Computed values

Within optB88-vdW//rev-vdW-DF2, Al(CH3)Cl2* → AlCl2* + CH3* on Mo(110) (remark: the same calculation in rev-vdW-DF2 missed its lab check; no saddle, as the path falls straight to the products; a reactant or product has no intact minimum; further bonds break past the saddle) is found to have a maximum energy along the proposed reaction path, relative to the gas-phase reactant of -1.78 eV.
the reaction Al(CH3CH(CH2)CH3)2(Cp)* → Al(CH3CH(CH2)CH3)2* + (Cp)* on Al-terminated θ-CuAl2(001) was studied in RPBE//rev-vdW-DF2 (remark: an earlier saddle may be higher; no saddle was found on the path; the top lies below the separated reactants or products), where its maximum energy along the proposed reaction path, relative to the gas-phase reactant equals 0.44 eV.
the reaction AlH3(N(CH3)3)* → AlH3* + N(CH3)3* on Ru(0001) precovered with 13.8 Al per nm² (1.02 nm² cell) was studied in r2SCAN+rVV10//rev-vdW-DF2 (remark: the same calculation in rev-vdW-DF2 missed its lab check on clean surfaces' barriers; the surface itself rearranges; no saddle, as the path falls straight to the products; the top lies below the separated reactants or products), where its maximum energy along the proposed reaction path, relative to the gas-phase reactant equals -1.63 eV.
Within r2SCAN+rVV10//rev-vdW-DF2, splitting of chemisorbed Si2H6 into adsorbed SiH3SiH2 and a hydrogen adatom on Si-terminated Mo5Si3(110) (remark: the same calculation in rev-vdW-DF2 missed its lab check; it probably has a faster way to split; no saddle, as the path falls straight to the products; a reactant or product has no intact minimum) is found to have a maximum energy along the proposed reaction path, relative to the gas-phase reactant of -1.44 eV.
the reaction SiH3OC(CF3)(CHC(CF3)(O))* → SiH2OC(CF3)(CHC(CF3)(O))* + H* on Rh(111) was studied in RPBE//rev-vdW-DF2 (remark: it probably has a faster way to split; no saddle was found on the path; a reactant or product has no intact minimum; further bonds break past the saddle), where its maximum energy along the proposed reaction path, relative to the gas-phase reactant equals 0.19 eV.
Within r2SCAN+rVV10//rev-vdW-DF2, the surface reaction SiH2F2_ads → SiHF2_ads + H_ads on single-crystal Ir(111) (remark: the same calculation in rev-vdW-DF2 missed its lab check; it probably has a faster way to split; no saddle, as the path falls straight to the products; a reactant or product has no intact minimum) is found to have a maximum energy along the proposed reaction path, relative to the gas-phase reactant of -1.66 eV.
Al(CH3)3* → Al(CH3)2* + CH3* on Co(0001) was studied in r2SCAN+rVV10//rev-vdW-DF2 (remark: the same calculation in rev-vdW-DF2 missed its lab check; it probably has a faster way to split; no saddle, as the path falls straight to the products; a reactant or product has no intact minimum), where its maximum energy along the proposed reaction path, relative to the gas-phase reactant equals -1.55 eV.
the reaction I2* → 2 I* on N-terminated ε-TaN(10-11) was studied in r2SCAN+rVV10//rev-vdW-DF2 (remark: the same calculation in rev-vdW-DF2 missed its lab check; no saddle, as the path falls straight to the products; a reactant or product has no intact minimum), where its maximum energy along the proposed reaction path, relative to the gas-phase reactant equals -2.86 eV.
the decomposition of SiBrCl3* to SiBrCl2* and Cl* on the Sc/Si-terminated (010) surface of ScSi indexed with c < a < b was studied in rev-vdW-DF2 (remark: this method missed its lab check; it probably has a faster way to split; no saddle, as the path falls straight to the products; a reactant or product has no intact minimum), where its maximum energy along the proposed reaction path, relative to the gas-phase reactant equals -0.48 eV.
Within optB88-vdW//rev-vdW-DF2, the elementary step Si3H8* → SiH3SiHSiH3* + H* at the Co/Si-terminated (100) surface of CoSi (remark: the same calculation in rev-vdW-DF2 missed its lab check; it probably has a faster way to split; no saddle was found on the path) is found to have a maximum energy along the proposed reaction path, relative to the gas-phase reactant of -2.84 eV.
Within rev-vdW-DF2, the reaction I2* → 2 I* on Al-terminated Al3Ti(110) (remark: this method missed its lab check; no saddle, as the path falls straight to the products; a reactant or product has no intact minimum) is found to have a maximum energy along the proposed reaction path, relative to the gas-phase reactant of -2.69 eV.
Within r2SCAN+rVV10//rev-vdW-DF2, HF_ads → F_ads + H_ads on TiN(100), N/Ti-terminated (remark: the same calculation in rev-vdW-DF2 missed its lab check; no saddle, as the path falls straight to the products; a reactant or product has no intact minimum) is found to have a maximum energy along the proposed reaction path, relative to the gas-phase reactant of -0.71 eV.
Br2* → 2 Br* on Si-terminated tetragonal WSi2(112) was studied in RPBE//rev-vdW-DF2 (remark: no saddle, as the path falls straight to the products; a reactant or product has no intact minimum), where its maximum energy along the proposed reaction path, relative to the gas-phase reactant equals -1.78 eV.
Within r2SCAN+rVV10//rev-vdW-DF2, the reaction TaCp(CO)4* → TaCp(CO)3* + CO* on Si-terminated TaSi2(10-12) (remark: the same calculation in rev-vdW-DF2 missed its lab check; no saddle, and the path may rise further) is found to have a maximum energy along the proposed reaction path, relative to the gas-phase reactant of -1.29 eV.
the reaction Ni(CO)4* → Ni(CO)3* + CO* on Al/Ni-terminated NiAl(110) precovered with 2.1 C2H5 per nm² (0.94 nm² cell) was studied in r2SCAN+rVV10//rev-vdW-DF2 (remark: the same calculation in rev-vdW-DF2 missed its lab check on clean surfaces' barriers; no saddle was found on the path), where its maximum energy along the proposed reaction path, relative to the gas-phase reactant equals -2.22 eV.
Within r2SCAN+rVV10//rev-vdW-DF2, the reaction O2* → 2 O* on Al-terminated RuAl(100) precovered with 16.7 O per nm² (1.07 nm² cell) (remark: the same calculation in rev-vdW-DF2 missed its lab check on clean surfaces' barriers; the layer has a lower arrangement that the search missed; the barrier may be too high, as the path starts above the reactants' lowest state; the surface itself rearranges; counts from the reactant's rearranged layer; the top may be too high, as its layer is in a higher form than the reactant's; any barrier to entering the layer is left out; no saddle was found on the path) is found to have a maximum energy along the proposed reaction path, relative to the gas-phase reactant of -2.59 eV.